Calculated properties

r²SCAN+rVV10 shifted to the HSE06 gap predicts that orthorhombic Rb2Pt3Te4 [#69] has a refractive index n (λ → ∞) of 3.00, an optical permittivity ε_opt of 9.02, an index of refraction at 589 nm of 4.05, an optical anisotropy Δn in the long-wavelength limit of 0.146, a 589 nm birefringence of 0.842 and a photon energy hν at the 1 per micron onset of direct absorption of 1.63 eV.